Simulation summary

| compound | space group | system | method | strain energy [meV per atom] | shearing stress (τ) [GPa] |
|---|---|---|---|---|---|
| rhombohedral InAl2GaO6 | R3 | under +2.25% shear between [1-100] and [0001] | PET-OMat-S (machine-learned potential) | 1.313 | 1.846 |